optPBE-vdW predicts that the (001) surface of Pt2Pd2Ni5 (C2/m) (11.0 Å film) has an E$_{vac}$ − E$_{F}$ of 5.39 eV.
r2SCAN gives the (110) Ga$_{3}$PAs$_{2}$ surface (C222$_{1}$) (10.6-Å-thick slab) an electron affinity of 4.00 eV.
PBEsol gives a Hg$_{Ga}$ center in Ba$_{2}$InGaO$_{5}$ (Ima2) (on 1 of 4 sublattice sites) a cell length a of 15.85 Å, a b-axis lattice constant of 6.080 Å, a c of 5.924 Å, an average nearest-neighbor distance at the 4-coordinate dopant site of 2.190 Å and a volume change per atom of 2.147 %.
HSE06 gives a W$_{Nb}$[0] center in Nb$_{2}$W$_{3}$Mo$_{2}$ (R$\bar{3}$m) (28-atom supercell) a DOS near E$_{F}$ (about ±0.4 eV) of 0.351 states/eV per atom.
vdW-DF-cx gives SrTcO3 (Imma) a DOS near E$_{F}$ (about ±0.4 eV) of 0.658 states/eV per atom.
optB86b-vdW predicts that Sc$_{3}$Pd$_{2}$Ge$_{4}$ (C2/m) has a DOS near E$_{F}$ (about ±0.4 eV) of 0.421 states/eV per atom.
HSE06 gives Cd$_{2}$Zn$_{3}$S$_{3}$Se$_{2}$ (R3m) a calculated direct gap E$_{g}$,dir of 1.721 eV.
DD-RSH-CAM predicts that an In$_{Ge}$ center in Zn$_{2}$GeSiN$_{4}$ (I$\bar{4}$) (on 1 of 4 sublattice sites) has a calculated largest E$_{g}$ near the Fermi energy of 2.559 eV, a calculated energy of the lowest unoccupied state relative to the highest occupied state of 0.000 eV, a net magnetic moment of the simulation cell (spin only) of 1 μ_B and a highest spin magnetic moment among all atomic sites of 0.197 μ_B.
r²SCAN+rVV10 predicts that the (11-20) surface of AlB2-type CrB2 (P6/mmm) (7.4 Å film) (remark: doubtful: it includes the strain energy of another functional's geometry) has an E$_{surf}$ of 3.32 J/m2.
DD-PBE0 predicts that Fe substituting for B in BN (F-43m) (1 in 27) has a calculated energy of the lowest unoccupied state relative to the highest occupied state of 3.326 eV, a net magnetic moment of the simulation cell (spin only) of 4.999 μ_B and a highest spin magnetic moment among all atomic sites of 3.874 μ_B.
PET-OMat-S (machine-learned potential) gives Pd3Au3Ag3In5Sn (R3) a volume per atom of 20.8 Å³ per atom.
r2SCAN gives a neutral Li interstitial in LaYBi2 (R-3m) (28-atom cell, from the pure elements) a defect formation enthalpy ΔH$_{f}$ of 0.03 eV.
Hartree-Fock gives Ba3NiO4 (R-3c) a highest spin magnetic moment among all atomic sites of 1.880 μ_B.
PBEsol+DMFT predicts that a Mn$_{Cu}$ center in C16 Al$_{2}$Cu (x_Mn = 6.25%) has a highest long-lived on-site d-electron moment in the paramagnetic (PM) phase of 2.032 μ_B and a max. instantaneous d moment of 2.603 μ_B.
r2SCAN gives mitrofanovite Pt$_{3}$Te$_{4}$ a DOS near E$_{F}$ (about ±0.4 eV) of 0.318 states/eV per atom.
HISS gives the (100) surface of ZrTiGe2O8 (Cmm2) (9.6 Å film) a calculated band gap of 3.56 eV.